Calculated properties

With ωB97M-V//ωB97X-D3(BJ), we obtain for the gas-phase dissociative electron attachment e⁻ + Mn(MeCp)(CO)2 → Mn(MeCp)(CO)⁻ + CO (remark: not checked against measurements; a ground state's spin is unsure; spin-contaminated) an Eth (thermochemical, 0 K) of 0.49 eV. Calculations on a single Cu adatom on bare wurtzite ZnO(10-10) with r2SCAN+rVV10 (remark: this method missed its lab check on barriers) yield an adatom migration barrier for hopping in the second most favorable direction of 1.007 eV. With HSE06, we obtain for interstitial O in monoclinic ZrO2 (P21/c) (charge -1, spin 1/2, about C1 symmetry, nucleus: Zr with 8 O at 2.06 to 2.37 Å, 2.36 Å from the atom with the most spin) (remark: this charge is never the stable one; the isotropic part is numerically unsure by about 3 MHz; the isotropic part lacks core polarization) an isotropic ⁹¹Zr HFCC of 4.26 MHz. With binary-encounter-Bethe (BEB) theory on Hartree-Fock orbitals with an ωB97M-V threshold, we obtain for gaseous BBr3(PMe3) (name: tribromo(trimethylphosphine)boron) (remark: not checked against measurements) a σ_ion (total, electron impact, 70 eV) of 25.3 Å², a σ_ion (total, electron impact, 100 eV) of 24.0 Å², a σ_ion (total, electron impact, 200 eV) of 18.3 Å², a σ_ion (total, electron impact, 500 eV) of 10.4 Å² and a σ_ion (total, electron impact, 1000 eV) of 6.20 Å². Calculations on the PH(O)(OCH2CH3)2 + H2O reaction yielding CH3CH2OH + PH(O)(OH)(OCH2CH3) in water (non-ionized species at 1 mol·L⁻¹ in pure water, solvent not modeled explicitly) with ωB97M-V/SMD//B3LYP-D4 (remark: checked against only a few measurements) yield a free-energy change ΔG from reactants to products at 25 °C of -2.9 kJ/mol and an electronic energy difference ΔEel (products minus reactants) of 11.8 kJ/mol. Calculations on Si-Si bond cleavage in SiH2(SiH3)-SiH3 (a cluster model of silicon) by OH⁻ in aqueous solution (explicit solvation by 3 further H2O, 1 mol dm⁻³ etchant, by an associative mechanism) with ωB97M-V/C-PCM//B3LYP-D4 (remark: this method missed its lab check; in ωB97M-V/SMD it lies below a neighboring minimum, so is no barrier from that side) yield a ΔG(separated reactants → H-transfer TS3) at 25 °C of 28.1 kJ/mol. With r2SCAN, we obtain for H_i in a-In-Ga-Zn-O (In:Ga:Zn = 4:2:3) (q = -1, hydroxyl with O–Ga = 1.84 Å and O–Zn = 1.93 Å, next O at 1.45 Å from H) (remark: a learned potential made the glass; this method's wavenumbers just missed their lab check) an O-H stretching vibration wavenumber without anharmonic correction of 2311 cm⁻¹, a R_O-H of 1.039 Å and a H Bader charge of 0.62 e. Calculations on polar orthorhombic (Pca21) HfO2 with Ce on 12.5% of the cation sites ((111) film at -2% biaxial strain, one quasi-random Hf28Ce4O64 cell) with r2SCAN+rVV10 yield a volume per cation of 33.42 Å^3, an average polar anion displacement relative to the fluorite structure of 0.274 Å and a (σxx + σyy)/2 with z along the plane normal, tensile positive of -7.8 GPa. Calculations on N on Si's site next to interstitial C in diamond cubic Si (Fd-3m) (charge -1, atom: N with 3 Si at 1.76 to 1.78 Å, part of the defect) with HSE06 ΔSCF on r2SCAN geometries (remark: such values missed their lab check; one k-point can split like atoms by about 0.3 eV) yield a ΔEB(N 1s) relative to N_Si (q = -1) of -0.31 eV. With HSE06 on r2SCAN geometries, we obtain for an In atom (bonded to 5 O; to 6 O without the defect; 3.15 Å from the defect) at interstitial H (charge -1; as a hydroxyl; nearest metals Zn at 2.4 Å, Zn at 2.4 Å, Zn at 2.6 Å, In at 2.9 Å and In at 3.0 Å) in In-Ga-Zn oxide (amorphous, 2:1:2 metal atomic ratio) (remark: such values missed their lab check, which had only other elements; a learned potential made the glass; it may ionize in a larger cell; metals trap two of the electrons, and in HSE06 such forms are almost never as stable as charge +1; includes a lasting rearrangement of the glass) a ¹¹⁵In quadrupolar coupling constant C_Q of 257 MHz. With LAK on r2SCAN geometries, we obtain for an In atom (neighbours O at 2.12, 2.16, 2.19, 2.19, 2.32 and 2.37 Å; nearest metal Zn at 2.97 Å; 5.64 Å from the defect) at an O vacancy (charge +1; the missing O was bonded to 1 In, 1 Ga and 2 Zn; nearest metals Ga at 1.9 Å, Zn at 2.0 Å, Zn at 2.4 Å, In at 2.6 Å and In at 3.4 Å) in amorphous In-Ga-Zn oxide (In:Ga:Zn = 3:1:2) (remark: not checked against measurements; a learned potential made the glass; the isotropic part lacks core polarization; this form is never the stable one in HSE06) an isotropic ¹¹⁵In HFCC of 43.2 MHz, a ¹¹⁵In A-tensor principal value (smallest by absolute value) of 40.7 MHz, a principal value of A(¹¹⁵In) with the second-largest magnitude of 41.2 MHz and a largest-magnitude principal value of the ¹¹⁵In hyperfine tensor of 47.6 MHz. With HISS, we obtain for interstitial N in beta-Si3N4 (P63/m) (net spin 1 μB at charge -2 and 0 μB at charge -3, in a metastable form at charge -3) (remark: one charge is never the lowest (negative U); such values missed their lab check) a Franck–Condon energy EFC in final charge state -2, from the ground-state geometry of initial charge state -3 of 1.38 eV, a Huang–Rhys factor in charge state -2, starting from the geometry of charge state -3 of 20, a 1D effective phonon energy ħΩ, charge -2, -2/-3 CCD of 65 meV, a Franck–Condon energy EFC in final charge state -3, from the ground-state geometry of initial charge state -2 of 1.53 eV, a Huang–Rhys factor in charge state -3, starting from the geometry of charge state -2 of 21 and a 1D effective phonon energy ħΩ, charge -3, -2/-3 CCD of 68 meV. Calculations on H2O on an amorphous SiO2 film surface with [OH] = 4.1 nm⁻² (molecularly adsorbed at 0.69 per nm²) with CCSD(T)-corrected RPA+rSE//r2SCAN+rVV10 (remark: this method missed its lab check; one small patch, and a learned potential made the glass; the surface is metastable, as it has a lower form) yield a binding energy to the surface (negative if bound) of -0.70 eV. Calculations on a single Co adatom on one pseudomorphic layer of Mo grown on Ta(110) with transition-state theory on PBEsol with r2SCAN+rVV10's prefactor (remark: not checked against measurements; the added element's arrangement is assumed) yield a single-path hopping rate in the most favorable direction at 25 °C of 6700 s⁻¹, a single-path hopping rate in the most favorable direction at 100 °C of 330000 s⁻¹, a single-path hopping rate in the most favorable direction at 250 °C of 2.7e+07 s⁻¹ and a single-path hopping rate in the most favorable direction at 400 °C of 3.1e+08 s⁻¹. With PBE0-D3(BJ)//ωB97X-D3(BJ), we obtain for the gas-phase dissociative ionization e⁻ + BMe2(CH2tBu) → BMe2⁺ + CH2tBu + 2 e⁻ (remark: not checked against measurements) an Eth (thermochemical, 0 K) of 10.16 eV. Calculations on an O atom (bonded to 2 In, 1 Ga and 1 Zn at 1.94 to 2.19 Å) in amorphous InGaZnO4 (melt-quench model no. 5, without defects) with r2SCAN (remark: such values missed their lab check; a learned potential made the glass) yield a ¹⁷O quadrupolar coupling constant C_Q of 2.10 MHz and an electric field gradient asymmetry parameter of 0.40. With HSE06, we obtain for missing O atom near the interface of amorphous HfO2 with amorphous Al2O3 (at a depth of 4.1 Å in amorphous HfO2 from interface 2, 3-fold coordinated by Hf) (remark: one site in one model; this method missed its lab check) an isotropic 177Hf hyperfine splitting constant of the atom bearing the most spin density, in the +1 charge state of 148.9 MHz. Calculations on bis(ethylcyclopentadienyl)ruthenium adsorbed on AlN(0001) with 0.75 ML NH2 + 0.25 ML NH3 on the surface Al atoms (supercell area of 1.00 nm²) with transition-state theory on rev-vdW-DF2//r2SCAN+rVV10 (remark: not checked against measurements; crowded by its periodic images; the polar slab has an unscreened field) yield an Arrhenius Ea for molecular desorption at 250 °C of 0.60 eV, a log10[k_des,mol (s⁻¹)] at 150 °C of 10.1, a log10[k_des,mol (s⁻¹)] at 250 °C of 11.5, a log10[k_des,mol (s⁻¹)] at 350 °C of 12.5 and a log10[k_des,mol (s⁻¹)] at 450 °C of 13.1. Calculations on O atom loss from gaseous SO3 to form SO2 with PBE0-D3(BJ)//ωB97X-D3(BJ) (remark: not checked against measurements) yield a bond dissociation energy at 0 K of 3.56 eV. Calculations on diffusion of Cu-site Mo via Cu vacancies in copper (path: the lowest for long-range travel) with r2SCAN yield a diffusion barrier of 0.82 eV. Calculations on the decomposition of adsorbed SiCl2N(C(CH3)(NCH3))(CH3) to adsorbed Me-amd and SiCl2 on Ni-terminated δ-phase Ni2Si(100) (lattice parameters b < a < c) (Me-amd: N,N'-dimethylacetamidinate) with harmonic transition-state theory on RPBE//rev-vdW-DF2 yield a decadic logarithm of the forward rate coefficient in s⁻¹ at 200 °C of 7.2, a decadic logarithm of the forward rate coefficient in s⁻¹ at 300 °C of 8.1, a decadic logarithm of the forward rate coefficient in s⁻¹ at 400 °C of 8.7 and a log10 of the reverse rate constant in s⁻¹ at 300 °C, per site at unit coverages of 8.8. With ωB97M-V//ωB97X-D3(BJ), we obtain for gaseous BF2(NH3) (name: amminedifluoroboron) (remark: a structure keeps a stray imaginary mode) an energy change of the cation on relaxation from the neutral geometry of -1.73 eV. Calculations on an O atom (bonded to 3 In and 1 Ga; 2.98 Å from the defect) at an O vacancy holding two H (charge 0; as two H on metals; the missing O was bonded to 2 In and 2 Zn; nearest metals Zn at 1.9 Å, In at 2.2 Å, Zn at 2.5 Å, In at 2.5 Å and Zn at 3.0 Å) in In-Ga-Zn oxide (amorphous, 3:1:1 metal atomic ratio) with HSE06 on r2SCAN geometries (remark: such values missed their lab check; a learned potential made the glass) yield a ¹⁷O quadrupolar coupling constant C_Q of -1.60 MHz. With CCSD(T)//ωB97X-D3(BJ), we obtain for OsH(g) + e⁻ → Os(g) + H⁻(g) (remark: not checked against measurements) an Eth (thermochemical, 0 K) of 1.77 eV.